We ran RPBE//r2SCAN+rVV10 on the reaction O-H* + O-AlMeCl* → (O)2AlCl* + CH4 (later ligand exchange; following O-H* + AlMe2Cl → O-AlMeCl* + CH4; the grafted Al is bonded to one O and one OH of the surface) on amorphous InGaZnO4 with 6.9 OH per nm² (1.16 nm² cell) (remark: not checked against measurements; one patch of a glass that a learned potential made) and found that its reaction energy ΔE$_r$ to the isolated products is -0.12 eV, its energy of reaction to the separated products, best of the sites examined is -0.39 eV, its reaction energy to the adsorbed products, before desorption is 0.05 eV and its desorption energy of the gas-phase product is -0.16 eV.
We ran LDA on r2SCAN+rVV10 geometries on an unsupported 8-cation-layer HfO$_2$ (100) slab cleaved from the tetragonal P42/nmc phase (1 adsorbed HCl per face per 37 Å² surface unit cell, indices based on a 3.6 × 3.6 × 5.2 Å unit cell) (remark: not checked against measurements; sensitive to the arrangement of H) and found that its absolute vacuum-level difference between the two surfaces is 0.00 eV.
We ran DD-r2SCAN on the vacancy–Cu complex (V$_\text{As}$–Cu$_\text{Ga}$) in zinc-blende GaAs (charge-state-specific ground-state geometry) and found that its transition level ε(+/-) measured from the VBM is 0.46 eV, its d(E$_T$ − E$_V$)/dp, +1/-1 level is -87 meV/GPa and its d(E$_C$ − E$_T$)/dp, +1/-1 level is 201 meV/GPa.
When one Cr atom on free-standing graphene with a single C vacancy under 6% biaxial tensile strain is calculated with RPBE on r2SCAN+rVV10 geometries (remark: the same calculation in r2SCAN+rVV10 missed its lab check), the binding energy at the global-minimum site with respect to the free atom, positive if bound is 6.84 eV, the relative energy of the permeation transition state (reference: isolated atom) is -5.62 eV, the energy at the global minimum site vs. adatom on the pristine sheet is -6.52 eV and the transition-state energy for passing through the sheet, relative to an adatom on the pristine sheet is -5.30 eV.
We ran r2SCAN on a Zn atom (bonded to 5 O; to 4 O without the defect; 3.95 Å from the defect) at interstitial H (charge -1; as a hydroxyl; nearest metals In at 2.6 Å, In at 2.6 Å, Zn at 2.7 Å, In at 2.7 Å and In at 2.9 Å) in amorphous In-Zn oxide (In:Zn = 1:1) (remark: not checked against measurements; a learned potential made the glass; it may ionize in a larger cell; metals trap two of the electrons, and in HSE06 such forms are almost never as stable as charge +1; without the cell's charged background, about 0.2 eV higher per unit of positive charge; with the core hole its sign may differ) and found that its initial-state Zn 1s core-level binding energy shift relative to the Zn average in the defect-free film is 0.08 eV and its defect-induced initial-state shift in the Zn 1s binding energy of the same atom is -0.11 eV.
When a Cl atom (in Cl3Hf; bonded to Hf; accepting an H bond from O; Cl-Hf 2.44 Å) of the adsorbed product of the step O-H* + HfCl4 → O-HfCl3* + HCl on hydroxylated α-Al$_2$O$_3$(0001) surface with 15.3 bridging OH groups per nm² (adsorbate coverage of 0.73 per nm²) is calculated with PBEsol ΔSCF on r2SCAN+rVV10 geometries (remark: not checked against measurements; the product may have lower forms), the ΔBE(Cl 2p3/2) vs. Cl bonded to Hf in HfCl$_4$(g) is -3.65 eV.
We ran ωB97M-V without VV10//ωB97X-D3(BJ) on gaseous Mo(MeCp)(CO)(NO) (name: carbonyl(methylcyclopentadienyl)(nitrosyl)molybdenum) and found that its electric dipole moment is 3.95 D.
When gaseous RhCl3 (name: rhodium trichloride) is calculated with CCSD(T)//ωB97X-D3(BJ) (remark: not checked against measurements; a ground state's spin is unsure), the VIE is 10.03 eV, the adiabatic ionization energy is 10.01 eV and the adiabatic EA is 4.14 eV.